[PBE+D3(BJ)] Ge5S7Se3 (space group P3m1), Cl substituting for S (site 6 of 7), 14.3% Cl: lattice constant a = 3.487 Å, lattice constant c = 29.43 Å, mean distance from the doped site to its 3 nearest neighbours = 2.655 Å, change in volume per atom = 2.087 %
[PBE] ordered AsSbSe1.5Te1.5, neutral As_Se center (next to 1 Sb) in a sheet, supercell size: 30 atoms (remark: doubtful): work function = 4.8 eV